DFT results

| formula | system | method | remark | result |
|---|---|---|---|---|
| one Co atom on free-standing graphene with a V1 defect (single C vacancy) | at the saddle point for penetration through the sheet | r²SCAN+rVV10 | - | absolute out-of-plane displacement from the sheet mid-plane 0.19 angstrom; Bader partial charge of cobalt 0.50 e; local magnetic moment on the Co atom from Hirshfeld partitioning 0.00 μB; total magnetization 0 μB; d_min(Co–C) 1.66 angstrom; deformation energy of the sheet 1.32 eV |
| one Cl atom on free-standing pristine monolayer h-BN | where it lands | r²SCAN+rVV10 | - | distance from the centre plane of the sheet 2.57 angstrom; AIM atomic charge q(Cl) -0.31 e; magnetic moment in the PAW sphere of Cl 0.50 μB; d_min(guest Cl–sheet N) 2.55 angstrom; maximum atomic displacement Δr_max within the membrane 0.05 angstrom; total spin moment Ms 1 μB |
| single Zr atom on free-standing graphene with a six-atom hole (one ring) | in its adsorbed configuration | r²SCAN+rVV10 | this method missed its lab check | absolute out-of-plane displacement from the sheet mid-plane 0.00 angstrom |
| Bi adatom on free-standing 1H-MoSe2 monolayer with a Mo monovacancy | in its adsorbed configuration | r²SCAN+rVV10 | this method missed its lab check | absolute out-of-plane displacement from the sheet mid-plane 2.83 angstrom |